DFT results

r2SCAN run on YAgIn5 (space group P4/mmm), substitutional Cd impurity at the Ag site, 1/4 substitution finished: ΔE_sub = 0.44 eV